First-principles data

crystal	space group	functional	volume-normalised absorption cross-section of a small spherical particle in water over 400–700 nm [μm²/μm³]	volume-normalised absorption cross-section of a small spherical particle in water over 700–1350 nm [μm²/μm³]
PbSe	Pm$\bar{3}$m, No. 221	r²SCAN+rVV10	6.6	2.0